{"compound": "lead(II) sulfide (PbS)", "space_group": "No. 11", "method": "r2SCAN+rVV10", "shortest Pb–S bond length [Å]": 2.70}
{"compound": "SrPt3Rh4O12", "space_group": "Im-3", "method": "r2SCAN meta-GGA", "shortest Pt–O bond length [Å]": 1.96, "shortest Rh–O bond length [Å]": 2.04, "shortest Sr–O bond length [Å]": 2.70}
{"compound": "Hf3Ir2Sn3", "space_group": "P-62m", "method": "r2SCAN meta-GGA", "shortest Hf–Ir bond length [Å]": 2.83, "shortest Ir–Sn bond length [Å]": 2.89}
{"compound": "Li2SrNpBr8", "space_group": "P-1", "method": "r2SCAN+U", "shortest Li–Br bond length [Å]": 2.50, "shortest Np–Br bond length [Å]": 2.74, "shortest Sr–Br bond length [Å]": 3.00}
{"compound": "CrMnVW", "space_group": "No. 216", "method": "r2SCAN meta-GGA", "shortest V–Cr bond length [Å]": 2.56, "shortest V–Mn bond length [Å]": 2.56, "shortest W–Cr bond length [Å]": 2.56}
{"compound": "BrClGd2O2", "space_group": "No. 99", "method": "r2SCAN+rVV10", "shortest Gd–O bond length [Å]": 2.26, "shortest Gd–Cl bond length [Å]": 3.06, "shortest Gd–Br bond length [Å]": 3.17}
{"compound": "Hf3IrSi3", "space_group": "No. 12", "method": "r2SCAN meta-GGA", "shortest Ir–Si bond length [Å]": 2.35, "Si–Si nearest-neighbor distance [Å]": 2.35, "shortest Hf–Si bond length [Å]": 2.69}
{"compound": "AuOY", "space_group": "No. 129", "method": "r2SCAN meta-GGA", "shortest Y–O bond length [Å]": 2.22, "Au–Au nearest-neighbor distance [Å]": 2.95}
{"compound": "PdRu4Ti5", "space_group": "No. 123", "method": "r2SCAN meta-GGA", "shortest Ti–Ru bond length [Å]": 2.63, "shortest Ti–Pd bond length [Å]": 2.72}
{"compound": "Cl8KNp2", "space_group": "No. 2", "method": "r2SCAN+rVV10", "shortest Np–Cl bond length [Å]": 2.73, "shortest K–Cl bond length [Å]": 3.18}
{"compound": "HfMgPt", "space_group": "No. 129", "method": "r2SCAN meta-GGA", "shortest Hf–Pt bond length [Å]": 2.68, "Mg–Mg nearest-neighbor distance [Å]": 2.76}
{"compound": "MnRh2Ti", "space_group": "No. 123", "method": "r2SCAN meta-GGA", "shortest Ti–Rh bond length [Å]": 2.63, "shortest Mn–Rh bond length [Å]": 2.69}
{"compound": "Er2Na3SmTe6", "space_group": "No. 12", "method": "r2SCAN+rVV10", "shortest Er–Te bond length [Å]": 3.06, "shortest Sm–Te bond length [Å]": 3.12, "shortest Na–Te bond length [Å]": 3.17}
{"compound": "P2RbS6Sb", "space_group": "No. 4", "method": "r2SCAN+rVV10", "shortest P–S bond length [Å]": 1.96, "shortest Sb–S bond length [Å]": 2.55, "shortest Rb–S bond length [Å]": 3.30}
{"compound": "C18H15BrNO3P", "space_group": "No. 2", "method": "r2SCAN+rVV10", "shortest H–N bond length [Å]": 1.02, "shortest C–H bond length [Å]": 1.08, "C–C nearest-neighbor distance [Å]": 1.38, "shortest C–O bond length [Å]": 1.40, "shortest P–O bond length [Å]": 1.47, "shortest C–Br bond length [Å]": 1.90}
{"compound": "Cs2O12Pa3U", "space_group": "No. 166", "method": "r2SCAN meta-GGA", "shortest U–O bond length [Å]": 2.07, "shortest Pa–O bond length [Å]": 2.15, "shortest Cs–O bond length [Å]": 3.47}
{"compound": "GePd12Sn3", "space_group": "No. 123", "method": "r2SCAN meta-GGA", "shortest Pd–Ge bond length [Å]": 2.74, "Pd–Pd nearest-neighbor distance [Å]": 2.74, "shortest Pd–Sn bond length [Å]": 2.81}
{"compound": "La2LiRbTe4", "space_group": "No. 63", "method": "r2SCAN+rVV10", "shortest Li–Te bond length [Å]": 2.74, "shortest La–Te bond length [Å]": 3.19, "shortest Rb–Te bond length [Å]": 3.62}
{"compound": "C4H3O2N2I", "space_group": "No. 4", "method": "r2SCAN+rVV10", "shortest H–N bond length [Å]": 1.02, "shortest C–H bond length [Å]": 1.08, "shortest C–O bond length [Å]": 1.23, "C–C nearest-neighbor distance [Å]": 1.36, "shortest C–I bond length [Å]": 2.07}
{"compound": "I8KSr2Y", "space_group": "No. 10", "method": "r2SCAN+rVV10", "shortest Y–I bond length [Å]": 3.01, "shortest Sr–I bond length [Å]": 3.20, "shortest K–I bond length [Å]": 3.33}
{"compound": "GaMgN2Ti4", "space_group": "No. 187", "method": "r2SCAN meta-GGA", "shortest Ti–N bond length [Å]": 2.07, "shortest Ti–Ga bond length [Å]": 2.77, "Mg–Mg nearest-neighbor distance [Å]": 3.02}
{"compound": "Br6CaNaSc", "space_group": "No. 163", "method": "r2SCAN+rVV10", "shortest Sc–Br bond length [Å]": 2.65, "shortest Ca–Br bond length [Å]": 2.87, "shortest Na–Br bond length [Å]": 2.96}
{"compound": "CaNiSn", "space_group": "No. 129", "method": "r2SCAN meta-GGA", "shortest Ni–Sn bond length [Å]": 2.58, "shortest Ca–Ni bond length [Å]": 3.06}
{"compound": "ZrNb", "space_group": "P4/nmm", "method": "r2SCAN meta-GGA", "Nb–Nb nearest-neighbor distance [Å]": 2.79, "shortest Zr–Nb bond length [Å]": 3.01}